PBEsol on HSE06 geometries run on anatase TiO2 in I41/amd, Cr on Ti's site, charge +2, spin 1, about Cs symmetry, nucleus: Cr with 6 O at 1.62 to 2.06 Å, part of the defect and with the most spin (remark: transition-metal guests' couplings missed their lab check; a lower, rearranged state exists; the ground state is unsure; not a gapped ground state in this method; the orbital term is left out, and may be large) finished: isotropic ⁵³Cr hyperfine coupling constant = 15.4 MHz, anisotropic hyperfine constant b of ⁵³Cr (A∥ = a + 2b) = 13.1 MHz
DD-PBE0 on HSE06 geometries run on monoclinic ZrO₂, chromium incorporated on the zirconium sublattice (Cr_Zr), charge 0, spin 1, about C1 symmetry, nucleus: Cr with 6 O at 1.79 to 2.33 Å, part of the defect and with the most spin (remark: transition-metal guests' couplings missed their lab check; the orbital term is left out, and may be large) finished: isotropic ⁵³Cr hyperfine coupling constant = 28.9 MHz, anisotropic hyperfine constant b of ⁵³Cr (A∥ = a + 2b) = -12.7 MHz